When Cu$_{2}$Al [Fm-3m] is calculated with HISS, the density of states within about 0.2 eV of the Fermi level is 0.328 states/eV per atom and the mean Fermi velocity is 13.46 10⁵ m/s.